Computed values

| crystal | symmetry | case | theory | remark | result |
|---|---|---|---|---|---|
| hexagonal La2O3 | P-3m1 | F on O's site next to N on O's site, charge 0, at a 6-fold site of O and a 4-fold site of O, Cs symmetry, atom: the defect's N, with 4 La as neighbours | r2SCAN | - | Einstein frequency along the stiffest axis (all other atoms fixed) 499 cm⁻¹; ν̃_E (intermediate-stiffness axis, all other atoms fixed) 476 cm⁻¹; lowest principal Einstein frequency of the atom with the rest of the lattice held fixed 408 cm⁻¹ |
| orthorhombic Si2N2O (disilicon dinitride oxide) | Cmc21 | boron–nitrogen defect pair (B_Si–N_O), charge +2, C1 symmetry, atom: the defect's N, with 1 N and 1 B as neighbours | r2SCAN | the ground state's spin is unsure | Einstein frequency along the stiffest axis (all other atoms fixed) 1034 cm⁻¹; ν̃_E (intermediate-stiffness axis, all other atoms fixed) 673 cm⁻¹; lowest principal Einstein frequency of the atom with the rest of the lattice held fixed 459 cm⁻¹ |
| ordered Hf0.5Zr0.5O2 | Pc | aluminum–silicon defect pair (Al_Zr–Si_Hf), polar orthorhombic phase, Hf and Zr in alternate (001) planes, charge -1, C1 symmetry, atom: the defect's Si, with 5 O as neighbours | RPBE at r2SCAN's lattice | - | largest wavenumber from the one-atom partial Hessian (rest of the 96-site supercell frozen, one k-point) 471 cm⁻¹ |
| AlN (aluminum nitride) | - | boron–scandium defect pair (B_Al–Sc_Al), charge +1, Cs symmetry, atom: the defect's B, with 3 N as neighbours | r2SCAN | - | Einstein frequency along the stiffest axis (all other atoms fixed) 881 cm⁻¹; ν̃_E (intermediate-stiffness axis, all other atoms fixed) 814 cm⁻¹; lowest principal Einstein frequency of the atom with the rest of the lattice held fixed 648 cm⁻¹ |
| cubic Cu2O (copper(I) oxide) | Pn-3m | chlorine–nitrogen defect pair (Cl_O–N_O), charge 0, Cs symmetry, atom: the defect's N, with 5 Cu as neighbours | r2SCAN | the structure may be metastable in r2SCAN | Einstein frequency along the stiffest axis (all other atoms fixed) 669 cm⁻¹; ν̃_E (intermediate-stiffness axis, all other atoms fixed) 616 cm⁻¹; lowest principal Einstein frequency of the atom with the rest of the lattice held fixed 555 cm⁻¹ |
| 4H-SiC | P63mc | F on C's site next to a vacancy of Si, 4H polytype, charge -2, C1 but nearly Cs symmetry, atom: the defect's F, with 1 Si as neighbours | HSE06 at r2SCAN's lattice | - | Einstein frequency along the stiffest axis (all other atoms fixed) 621 cm⁻¹ |
| monoclinic ZrO2 | P21/c | Al on Zr's site, charge -1, C1 symmetry, atom: the defect's Al, with 6 O as neighbours | r2SCAN | - | Einstein frequency along the stiffest axis (all other atoms fixed) 397 cm⁻¹; ν̃_E (intermediate-stiffness axis, all other atoms fixed) 349 cm⁻¹; lowest principal Einstein frequency of the atom with the rest of the lattice held fixed 286 cm⁻¹ |
| ZnO (zinc oxide) | - | magnesium–lithium defect pair (Mg_Zn–Li_i), charge +1, Cs symmetry, atom: the defect's Li, with 3 O and 6 Zn as neighbours | r2SCAN | - | Einstein frequency along the stiffest axis (all other atoms fixed) 512 cm⁻¹; ν̃_E (intermediate-stiffness axis, all other atoms fixed) 505 cm⁻¹; lowest principal Einstein frequency of the atom with the rest of the lattice held fixed 422 cm⁻¹ |
| Si (silicon) | - | aluminum–lithium defect pair (Al_Si–Li_i), charge 0, C3v symmetry, atom: the defect's Al, with 4 Si and 1 Li as neighbours | r2SCAN | - | Einstein frequency along the stiffest axis (all other atoms fixed) 414 cm⁻¹; ν̃_E (intermediate-stiffness axis, all other atoms fixed) 302 cm⁻¹; lowest principal Einstein frequency of the atom with the rest of the lattice held fixed 299 cm⁻¹ |
| 2H-tungsten diselenide | - | molybdenum–phosphorus defect pair (Mo_W–P_Se), 2H polytype, at the measured lattice, charge -1, Cs symmetry, atom: the defect's P, with 2 W and 1 Mo as neighbours | r2SCAN | - | Einstein frequency along the stiffest axis (all other atoms fixed) 363 cm⁻¹; ν̃_E (intermediate-stiffness axis, all other atoms fixed) 327 cm⁻¹; lowest principal Einstein frequency of the atom with the rest of the lattice held fixed 314 cm⁻¹ |
| HfO2 | Pca21 | interstitial O next to interstitial O, charge 0, at a 3-fold site of O, C1 symmetry, atom: the other of the defect's two O, with 1 O and 3 Hf as neighbours | r2SCAN | - | Einstein frequency along the stiffest axis (all other atoms fixed) 709 cm⁻¹; ν̃_E (intermediate-stiffness axis, all other atoms fixed) 562 cm⁻¹; lowest principal Einstein frequency of the atom with the rest of the lattice held fixed 309 cm⁻¹ |
| romarchite (tin monoxide) | - | fluorine–nitrogen defect pair (F_O–N_O), charge 0, C2 symmetry, atom: the defect's F, with 4 Sn, 3 O and 1 N as neighbours | r2SCAN | - | Einstein frequency along the stiffest axis (all other atoms fixed) 292 cm⁻¹; ν̃_E (intermediate-stiffness axis, all other atoms fixed) 280 cm⁻¹; lowest principal Einstein frequency of the atom with the rest of the lattice held fixed 160 cm⁻¹ |
| rhombohedral LAO | R-3c | calcium–silicon defect pair (Ca_La–Si_Al), charge 0, C1 symmetry, atom: the defect's Si, with 6 O as neighbours | HSE06 at r2SCAN's lattice | - | Einstein frequency along the stiffest axis (all other atoms fixed) 495 cm⁻¹ |
| wurtzite GaN | P63mc | B on Ga's site next to interstitial N, charge +2, Cs symmetry, atom: the defect's N, with 2 N and 1 B as neighbours | r2SCAN | - | Einstein frequency along the stiffest axis (all other atoms fixed) 1088 cm⁻¹; ν̃_E (intermediate-stiffness axis, all other atoms fixed) 756 cm⁻¹; lowest principal Einstein frequency of the atom with the rest of the lattice held fixed 438 cm⁻¹ |
| α-quartz GeO2 | P3121 | N on O's site next to P on Ge's site, charge 0, C1 symmetry, atom: the defect's P, with 1 N and 3 O as neighbours | r2SCAN | - | Einstein frequency along the stiffest axis (all other atoms fixed) 781 cm⁻¹; ν̃_E (intermediate-stiffness axis, all other atoms fixed) 671 cm⁻¹; lowest principal Einstein frequency of the atom with the rest of the lattice held fixed 631 cm⁻¹ |
| θ-Al2O3 | C2/m | Hf on Al's site next to interstitial H, charge -1, Cs symmetry, atom: the defect's H, with 2 Al, 1 Hf and 2 O as neighbours | r2SCAN | - | Einstein frequency along the stiffest axis (all other atoms fixed) 1701 cm⁻¹; ν̃_E (intermediate-stiffness axis, all other atoms fixed) 1467 cm⁻¹; lowest principal Einstein frequency of the atom with the rest of the lattice held fixed 1286 cm⁻¹ |